DFT results

dissociation of adsorbed CH$_{3}$CH$_{2}$OH into adsorbed CH$_{3}$CH$_{2}$O and H on Cl-precovered Mo(110) (8.9 Cl atoms per nm²), periodic surface cell of 1.12 square nanometres / harmonic transition-state theory on optB88-vdW//rev-vdW-DF2 (remark: the same calculation in rev-vdW-DF2 missed its lab check on clean surfaces' barriers) / log10(k$_{f}$/s⁻¹) at 200 °C 3.4 / log10(k$_{f}$/s⁻¹) at 300 °C 4.6 / log10(k$_{f}$/s⁻¹) at 400 °C 5.5 / log10(s$_{r}$) at 300 °C, with s$_{r}$ the reactive sticking coefficient without blocking by the layer -8.1
reaction Ni(dmap)2* → Ni(dmap)* + dmap* on Ni/Si-terminated NiSi(111) precovered with 13.0 Si per nm², 1.54 nm² cell, dmap: 1-dimethylamino-2-propoxide / harmonic transition-state theory on r2SCAN+rVV10//rev-vdW-DF2 (remark: the same calculation in rev-vdW-DF2 missed its lab check on clean surfaces' barriers; the search may have missed a lower arrangement of the layer) / log10(k$_{f}$/s⁻¹) at 200 °C 11.1 / log10(k$_{f}$/s⁻¹) at 300 °C 11.4 / log10(k$_{f}$/s⁻¹) at 400 °C 11.5 / log10 γ at 300 °C, γ = reaction probability per gas-surface collision 0.0
the reaction Al(CH3)* → Al* + CH3* on Al/Cu-terminated η2-CuAl(001) (axes b < c < a) / harmonic transition-state theory on optB88-vdW//rev-vdW-DF2 (remark: the same calculation in rev-vdW-DF2 missed its lab check on barriers) / log10(k$_{f}$/s⁻¹) at 200 °C 7.8 / log10(k$_{f}$/s⁻¹) at 300 °C 8.5 / log10(k$_{f}$/s⁻¹) at 400 °C 9.0 / log10 of the reverse rate constant in s⁻¹ at 300 °C, per site at unit coverages 7.6
surface reaction SiHOC(CH$_{3}$)(CHC(CH$_{3}$)(O))_ads → acac_ads + SiH_ads on Ir(100), acac: acetylacetonate / harmonic transition-state theory on rev-vdW-DF2 (remark: this method missed its lab check on barriers) / log10(k$_{f}$/s⁻¹) at 200 °C 9.8 / log10(k$_{f}$/s⁻¹) at 300 °C 10.4 / log10(k$_{f}$/s⁻¹) at 400 °C 10.7 / log10 of the reverse rate constant in s⁻¹ at 300 °C, per site at unit coverages 5.4
reaction Zr(N(CH3)2)3(Cp)* → Zr(CH3NCH2)(N(CH3)2)2(Cp)* + H* on Si-terminated ZrSi2(021) (axes c < a < b) / harmonic transition-state theory on optB88-vdW//rev-vdW-DF2 (remark: the same calculation in rev-vdW-DF2 missed its lab check on barriers; no saddle was found on the path) / log10(k$_{f}$/s⁻¹) at 200 °C 5.3 / log10(k$_{f}$/s⁻¹) at 300 °C 6.8 / log10(k$_{f}$/s⁻¹) at 400 °C 7.9 / log10 of the reverse rate constant in s⁻¹ at 300 °C, per site at unit coverages 0.6 / log10 γ at 300 °C, γ = reaction probability per gas-surface collision -1.5
the reaction PtF6* + H* → PtF5* + HF* on Pt(111) / harmonic transition-state theory on RPBE//rev-vdW-DF2 (remark: the path may rise further; only an estimate, as no saddle converged) / log₁₀(k$_{1}$/s⁻¹), forward step, per site with θ = 1 for each adsorbed reactant, T = 200 °C 8.6 / log₁₀(k$_{1}$/s⁻¹), forward step, per site with θ = 1 for each adsorbed reactant, T = 300 °C 9.4 / log₁₀(k$_{1}$/s⁻¹), forward step, per site with θ = 1 for each adsorbed reactant, T = 400 °C 9.9 / log10 of the reverse rate constant in s⁻¹ at 300 °C, per site at unit coverages 0.8
reaction SiH3N(CH3)2* → N(CH3)2* + SiH3* on Ru/Si-terminated CsCl-type RuSi(110) precovered with 2.1 tmm per nm², 0.97 nm² cell, tmm: trimethylenemethane / harmonic transition-state theory on optB88-vdW//rev-vdW-DF2 (remark: the same calculation in rev-vdW-DF2 missed its lab check on clean surfaces' barriers; an adsorbed state may be short-lived; it may split as it lands; the layer rearranges into a higher form than its reference, and a lower one may exist; only an estimate, as no saddle converged; may be too fast, as any rise to the separated fragments isn't counted) / log10(k$_{f}$/s⁻¹) at 200 °C -5.1 / log10(k$_{f}$/s⁻¹) at 300 °C -2.1 / log10(k$_{f}$/s⁻¹) at 400 °C 0.1
the reaction Ni(tmeda)Cl2* + AlH(CH3)2* → Ni(tmeda)Cl* + AlH(CH3)2Cl* on Al-terminated NiAl(100), tmeda: tetramethylethylenediamine / harmonic transition-state theory on rev-vdW-DF2 (remark: this method missed its lab check on barriers; the barrier may be far too high, as the path may not begin at the reactant's lowest pose; only an estimate, as no saddle converged) / log₁₀(k$_{1}$/s⁻¹), forward step, per site with θ = 1 for each adsorbed reactant, T = 200 °C 8.9 / log₁₀(k$_{1}$/s⁻¹), forward step, per site with θ = 1 for each adsorbed reactant, T = 300 °C 9.5 / log₁₀(k$_{1}$/s⁻¹), forward step, per site with θ = 1 for each adsorbed reactant, T = 400 °C 9.8
the reaction MoBr4* → MoBr3* + Br* on Si-terminated tetragonal MoSi2(112) precovered with 6.5 Br per nm², 1.24 nm² cell / harmonic transition-state theory on rev-vdW-DF2 (remark: this method missed its lab check on clean surfaces' barriers; the surface itself rearranges; the layer has a lower arrangement that the search missed; the saddle has no imaginary mode on a rigid slab; the layer rearranges into a higher form than its reference, and a lower one may exist; getting through the layer probably has a higher barrier; may be too fast, as any rise to the separated fragments isn't counted) / log10(k$_{f}$/s⁻¹) at 200 °C -5.2 / log10(k$_{f}$/s⁻¹) at 300 °C -2.5 / log10(k$_{f}$/s⁻¹) at 400 °C -0.6
CH$_{3}$CH$_{2}$CHCH$_{2}$* → CH$_{3}$CHCHCH$_{2}$* + H* on Rh(100) / harmonic transition-state theory on rev-vdW-DF2 (remark: this method missed its lab check on barriers) / log10(k$_{f}$/s⁻¹) at 200 °C 11.7 / log10(k$_{f}$/s⁻¹) at 300 °C 11.9 / log10(k$_{f}$/s⁻¹) at 400 °C 12.1 / log10 of the reverse rate constant in s⁻¹ at 300 °C, per site at unit coverages 6.5 / log10 γ at 300 °C, γ = reaction probability per gas-surface collision 0.0
HCN* dissociation to CN* and H* on the Al/Ir-terminated IrAl(110) surface at a preadsorbed Al coverage of 15.6 nm⁻², periodic surface cell of 1.02 square nanometres / harmonic transition-state theory on r2SCAN+rVV10//rev-vdW-DF2 (remark: the same calculation in rev-vdW-DF2 missed its lab check on clean surfaces' barriers) / log10(k$_{f}$/s⁻¹) at 200 °C -4.8 / log10(k$_{f}$/s⁻¹) at 300 °C -1.7 / log10(k$_{f}$/s⁻¹) at 400 °C 0.5 / log10 γ at 300 °C, γ = reaction probability per gas-surface collision -1.8
CH$_{3}$NH_ad → CH$_{3}$N_ad + H_ad on the (010) facet of ScSi terminated by both Sc and Si (axis lengths c < a < b) / harmonic transition-state theory on RPBE//rev-vdW-DF2 / log10(k$_{f}$/s⁻¹) at 200 °C -4.2 / log10(k$_{f}$/s⁻¹) at 300 °C -1.3 / log10(k$_{f}$/s⁻¹) at 400 °C 0.8 / log10 of the reverse rate constant in s⁻¹ at 300 °C, per site at unit coverages 3.9
elementary step Nb(CH$_{3}$)$_{3}$Cl$_{2}$* → Nb(CH$_{3}$)$_{2}$Cl$_{2}$* + CH$_{3}$* over the Si termination of NbSi$_{2}$(10-12) in the presence of preadsorbed iodine (5.2 atoms/nm²), periodic surface cell of 1.53 square nanometres / harmonic transition-state theory on RPBE//rev-vdW-DF2 (remark: the layer rearranges into a higher form than its reference, and a lower one may exist; may be too fast, as any rise to the separated fragments isn't counted; the reactant is unbound in this method, so this means little) / log10(k$_{f}$/s⁻¹) at 200 °C -35.8 / log10(k$_{f}$/s⁻¹) at 300 °C -28.1 / log10(k$_{f}$/s⁻¹) at 400 °C -22.8
dissociation of adsorbed CH$_{3}$CH$_{2}$I into adsorbed CH$_{2}$CH$_{2}$I and H on O-precovered Ru(0001) (9.8 O atoms per nm²), periodic surface cell of 1.02 square nanometres / harmonic transition-state theory on optB88-vdW//rev-vdW-DF2 (remark: the same calculation in rev-vdW-DF2 missed its lab check on clean surfaces' barriers; the barrier may be too high, as the path starts above the reactants' lowest state) / log10(k$_{f}$/s⁻¹) at 200 °C -1.4 / log10(k$_{f}$/s⁻¹) at 300 °C 0.9 / log10(k$_{f}$/s⁻¹) at 400 °C 2.6 / log10 of the reverse rate constant in s⁻¹ at 300 °C, per site at unit coverages 8.6
reaction Hf(CH3O)(MeCp)2(NH3)* → Hf(CH3OH)(MeCp)2(NH2)* on Hf/N-terminated HfN(100) / harmonic transition-state theory on optB88-vdW//rev-vdW-DF2 (remark: the same calculation in rev-vdW-DF2 missed its lab check on barriers; the path's real top is probably higher; only an estimate, as no saddle converged) / log10(k$_{f}$/s⁻¹) at 200 °C 1.1 / log10(k$_{f}$/s⁻¹) at 300 °C 2.9 / log10(k$_{f}$/s⁻¹) at 400 °C 4.2 / log10 of the reverse rate coefficient in s⁻¹ at 300 °C 7.6
HN(CH$_{3}$)$_{2}$* → CH$_{3}$NHCH$_{2}$* + H* on Co/Si-terminated CoSi$_{2}$(110) / harmonic transition-state theory on r2SCAN+rVV10//rev-vdW-DF2 (remark: the same calculation in rev-vdW-DF2 missed its lab check on barriers) / log10(k$_{f}$/s⁻¹) at 200 °C 4.5 / log10(k$_{f}$/s⁻¹) at 300 °C 5.9 / log10(k$_{f}$/s⁻¹) at 400 °C 6.9 / log10 of the reverse rate constant in s⁻¹ at 300 °C, per site at unit coverages 3.6 / log10 γ at 300 °C, γ = reaction probability per gas-surface collision -0.4
step NH$_{3}$* + F* → NH$_{2}$* + HF* on θ-CuAl$_{2}$(101) terminated by Al/Cu / harmonic transition-state theory on rev-vdW-DF2 (remark: this method missed its lab check on barriers; a lower minimum lies just before the saddle) / log₁₀(k$_{1}$/s⁻¹), forward step, per site with θ = 1 for each adsorbed reactant, T = 200 °C -1.2 / log₁₀(k$_{1}$/s⁻¹), forward step, per site with θ = 1 for each adsorbed reactant, T = 300 °C 1.2 / log₁₀(k$_{1}$/s⁻¹), forward step, per site with θ = 1 for each adsorbed reactant, T = 400 °C 2.9
reaction CH2C(C)CH* → CH2CC* + CH* on Al-terminated RuAl(100) precovered with 1.9 tmm per nm², 1.07 nm² cell, tmm: trimethylenemethane / harmonic transition-state theory on rev-vdW-DF2 (remark: this method missed its lab check on clean surfaces' barriers; the barrier may be far too high, as the path may not begin at the reactant's lowest pose) / log10(k$_{f}$/s⁻¹) at 200 °C -0.8 / log10(k$_{f}$/s⁻¹) at 300 °C 1.7 / log10 of the reverse rate constant in s⁻¹ at 300 °C, per site at unit coverages 2.7
CoCl$_{2}$* → CoCl* + Cl* on Al/Co-terminated CoAl(110) with 6.6 Cl/nm² preadsorbed, periodic surface cell of 0.91 square nanometres / harmonic transition-state theory on RPBE//rev-vdW-DF2 (remark: the saddle has no imaginary mode on a rigid slab) / log10(k$_{f}$/s⁻¹) at 200 °C 7.2 / log10(k$_{f}$/s⁻¹) at 300 °C 8.1 / log10(k$_{f}$/s⁻¹) at 400 °C 8.8 / log10 of the reverse rate constant in s⁻¹ at 300 °C, per site at unit coverages 9.1 / log10(s$_{r}$) at 300 °C, with s$_{r}$ the reactive sticking coefficient without blocking by the layer -3.9
reaction TiI4* + H* → TiI3* + HI* on Al-terminated γ-TiAl(110) precovered with 8.8 H per nm², periodic surface cell of 1.37 square nanometres / harmonic transition-state theory on optB88-vdW//rev-vdW-DF2 (remark: the same calculation in rev-vdW-DF2 missed its lab check on clean surfaces' barriers; the barrier may be too high, as the path starts above the reactants' lowest state; the layer rearranges into a higher form than its reference, and a lower one may exist; the path's real top is probably higher; only an estimate, as no saddle converged; may be too fast, as any rise to the separated fragments isn't counted) / log₁₀(k$_{1}$/s⁻¹), forward step, per site with θ = 1 for each adsorbed reactant, T = 200 °C -13.1 / log₁₀(k$_{1}$/s⁻¹), forward step, per site with θ = 1 for each adsorbed reactant, T = 300 °C -8.4 / log₁₀(k$_{1}$/s⁻¹), forward step, per site with θ = 1 for each adsorbed reactant, T = 400 °C -5.1
the reaction IrCl(CO)3* → IrCl(CO)2* + CO* on Si-terminated IrSi(011) (axes b < a < c) precovered with 3.8 N(CH3)2 per nm², 1.57 nm² cell / harmonic transition-state theory on r2SCAN+rVV10//rev-vdW-DF2 (remark: the same calculation in rev-vdW-DF2 missed its lab check on clean surfaces' barriers; it may split as it lands; the saddle has no imaginary mode on a rigid slab; may be too fast, as any rise to the separated fragments isn't counted) / log10(k$_{f}$/s⁻¹) at 200 °C 12.4 / log10(k$_{f}$/s⁻¹) at 300 °C 12.3 / log10(k$_{f}$/s⁻¹) at 400 °C 12.3
the reaction AlCl* + H* → Al* + HCl* on Al-terminated Ni2Al3(10-11) / harmonic transition-state theory on r2SCAN+rVV10//rev-vdW-DF2 (remark: the same calculation in rev-vdW-DF2 missed its lab check on barriers; probably too high; only an estimate, as no saddle converged) / log₁₀(k$_{1}$/s⁻¹), forward step, per site with θ = 1 for each adsorbed reactant, T = 200 °C -12.0 / log₁₀(k$_{1}$/s⁻¹), forward step, per site with θ = 1 for each adsorbed reactant, T = 300 °C -7.4 / log₁₀(k$_{1}$/s⁻¹), forward step, per site with θ = 1 for each adsorbed reactant, T = 400 °C -4.1 / log10 of the reverse rate constant in s⁻¹ at 300 °C, per site at unit coverages 9.7
reaction Ti(N(CH3)2)2Cl2* → Ti(CH3NCH2)(N(CH3)2)Cl2* + H* on Si/Ti-terminated Ti5Si3(0001) / harmonic transition-state theory on optB88-vdW//rev-vdW-DF2 (remark: the same calculation in rev-vdW-DF2 missed its lab check on barriers; the program warned about an electronic state; the barrier may be far too high, as the path may not begin at the reactant's lowest pose; it probably has a faster way to split) / log10(k$_{f}$/s⁻¹) at 200 °C 8.2 / log10(k$_{f}$/s⁻¹) at 300 °C 9.0 / log10(k$_{f}$/s⁻¹) at 400 °C 9.6 / log10 of the reverse rate constant in s⁻¹ at 300 °C, per site at unit coverages -1.6 / log10 γ at 300 °C, γ = reaction probability per gas-surface collision 0.0
dissociation of adsorbed SiH$_{2}$I$_{2}$ into adsorbed SiHI$_{2}$ and H on Cl-covered, Si-terminated tetragonal WSi$_{2}$(112) (8.0 Cl nm⁻²), periodic surface cell of 1.24 square nanometres / harmonic transition-state theory on rev-vdW-DF2 (remark: this method missed its lab check on clean surfaces' barriers; the surface itself rearranges; the layer rearranges into a lower form than its reference; the layer has a lower arrangement that the search missed; counts from the reactant's rearranged layer; the top may be too high, as its layer is in a higher form than the reactant's; may include a further rebuilding of the surface; no saddle was found on the path) / log10(k$_{f}$/s⁻¹) at 200 °C -0.1 / log10(k$_{f}$/s⁻¹) at 300 °C 2.4 / log10(k$_{f}$/s⁻¹) at 400 °C 4.1